Simulation summary

monoclinic ReGa2Ge (space group P2_1/c)
functional: PBE
calculated bandgap energy: 0.2 eV